r2SCAN run on heavily doped β-Ga2O3 (C2/m) in which As occupies 1.67% of the Ga positions (N_As = 6.3×10²⁰ cm⁻³), periodic array of neutral dopants, site beside 6 O, at the undoped r2SCAN lattice, site symmetry m, no spin-orbit coupling (remark: not checked against measurements; another form is close in energy, and other methods may prefer it) finished: calculated mean energy of the impurity band in the gap (above the valence band edge) = 1.55 eV, calculated bottom of the impurity band in the gap (above the valence band edge) = 1.49 eV, calculated top of the impurity band in the gap (above the valence band edge) = 1.57 eV, filling of the impurity band in the gap = 100 %, share on As of the impurity band in the gap = 28 %, share on As's neighbors of the impurity band in the gap = 57 %
rev-vdW-DF2 run on reaction Ti(N(CH3)2)2Cl2* + H* → Ti(N(CH3)2)Cl2* + HN(CH3)2* on Si/Ti-terminated Ti5Si3(0001) (remark: this method missed its lab check; the program warned about an electronic state; the barrier may be far too high, as the path may not begin at the reactant's lowest pose) finished: activation barrier from the separately adsorbed reactants = 2.04 eV
TASK on r2SCAN geometries run on Si_P-doped InAlP2 (P-4m2) at 1.56% site fraction, 3.4×10²⁰ Si/cm³, ordered alloy, periodic array of neutral dopants, at the undoped r2SCAN lattice, no spin-orbit coupling (remark: not checked against measurements) finished: energy of the conduction valley at 0.21 of the way from Γ to Z relative to the band edge (undoped host) = 0.109 eV, change on doping in the energy of the conduction valley at 0.21 of the way from Γ to Z relative to the band edge = 0.000 eV, energy of the conduction valley at R relative to the band edge (undoped host) = 0.103 eV, change on doping in the energy of the conduction valley at R relative to the band edge = 0.006 eV
rev-vdW-DF2 run on CH3 adsorbed on Si-terminated MnP-type RhSi(011) (axes b < a < c) precovered with 12.6 Si per nm², 1.58 nm² cell (remark: the search may have missed a lower arrangement of the layer) finished: net Bader charge on the adsorbate = -0.62 e, work function change on adsorption = -0.14 eV, highest harmonic wavenumber of the adsorbate = 3025 cm-1
ωB97X-D3(BJ) run on product complex of the gas-phase protolysis Ni(acac)2 + HI → Ni(acac)I + Hacac, triplet; Hacac: acetylacetone (enol), acac: acetylacetonate finished: total Hirshfeld charge on the first reactant's atoms = 0.18 e, net spin population on the first reactant's atoms = 1.92
r2SCAN-D4//rev-vdW-DF2 run on solid Os(C9H5F3N3)2(CO)2 (C9H5F3N3 has SMILES FC(F)(F)c1cc(-c2ccccn2)[n-]n1), molecular crystal, space group P2/c, 4 formula units per primitive cell, an ordered model of a disordered crystal (remark: the same calculation in rev-vdW-DF2 missed its lab check on differences between like compounds; melting and decomposition are ignored; this method overstates metal-organics' vapor pressures, on average over tenfold; a very soft mode may overstate the entropy and pressure) finished: log10 of the vapor pressure in Pa (25 °C) = -8.3, log10 of the vapor pressure in Pa (175 °C) = 0.5, log10 of the vapor pressure in Pa (225 °C) = 2.2, log10 of the vapor pressure in Pa (275 °C) = 3.6, sublimation temperature at a vapor pressure of 1 Torr = 495 K
HSE06 run on hexagonal GaN, lithium–hydrogen defect pair (Li_Ga–H_i), in its lowest form at each charge (remark: not checked against measurements) finished: transition level above the valence band top at a hydrostatic volume change of -1.5% (0/-1) = 0.565 eV, transition level above the valence band top at a hydrostatic volume change of +1.5% (0/-1) = 0.606 eV, transition level above the valence band top at -2% biaxial strain in the (001) plane (0/-1) = 0.501 eV, transition level above the valence band top at +2% biaxial strain in the (001) plane (0/-1) = 0.547 eV, transition level above the valence band top at -1% strain under uniaxial stress along [100] in the most favourable orientation (0/-1) = 0.547 eV, transition level above the valence band top at +1% strain under uniaxial stress along [100] in the most favourable orientation (0/-1) = 0.587 eV
RPBE run on interstitial B at the coincidence interface of Si-terminated CoSi2(111) with bcc Ta(110), one solute atom per 1.22 nm², matched at 5:8 surface cells, rotated by 24.7°, Ta strained by 0.5% and -1.5% (remark: the same calculation in r2SCAN missed its lab check; an idealized interface, with no sites tried inside the Ta; it's nearly two separate defects in one place; on the faces it's nearly two separate defects; the conductor would break within itself first) finished: Rice-Wang change in the work of separation per solute atom (negative if embrittling) (solute on the CoSi2 fracture surface) = 0.10 eV
r2SCAN ΔSCF on r2SCAN+rVV10 geometries run on clean TiN(100) slab, Si atom (bonded to 2 F, and to N of the surface) of intact adsorbed SiF2, coverage 0.86 per nm² (remark: not checked against measurements) finished: core-level Si 2p3/2 binding-energy shift (relative to Si bonded to 2 F in gaseous SiF2, after adding the adsorbate-free surface's work function) = -6.06 eV, initial-state part of the Si 2p3/2 shift (relative to Si bonded to 2 F in gaseous SiF2, after adding the adsorbate-free surface's work function) = -1.71 eV, final-state (screening) part of the Si 2p3/2 shift (relative to Si bonded to 2 F in gaseous SiF2, after adding the adsorbate-free surface's work function) = -4.35 eV
PBEsol run on hydroxylated m-HfO2(-111) with 2.3 terminal and 2.3 bridging OH groups per nm², band of the O-H stretch of OH bonded to Hf (one mode per cell) at the reacting site before the step O-H* + RuCp2 → O-Ru(C5H5)* + CpH, 1.3 nm² cell (remark: not checked against measurements; rough, from few k-points) finished: infrared intensity (per cell, summed over both in-plane directions) = 8.7 km/mol
r2SCAN+rVV10 run on vitreous WO3, reaction W-O + HBr → W-Br + H-O of one molecule with one W-O bond, at one 1.7 Å bond picked for a low transition state, with the attacked W bonded to 4 O, and the leaving O to 1 W (remark: this method missed its lab check on reaction energies; a learned potential made the glass; other bonds change too; its cells are open ones, with large voids; the search is unsure in glasses with a metal; the molecule splits at another bond first; the attacked bond doesn't fully break) finished: free energy of reaction (each gas at 1 bar, 25 °C) = -0.67 eV, free energy of reaction (each gas at 1 bar, 400 °C) = -0.08 eV, free energy of reaction (each gas at 1 bar, 900 °C) = 0.67 eV
r2SCAN+rVV10 with HSE06 band edges run on cristobalite-like GeSe2 (I-42d), tellurium at the selenium position (remark: may be too deep; such peaks were too low in GaN) finished: emission peak if radiative (hole capture at charge -2) = 1.25 eV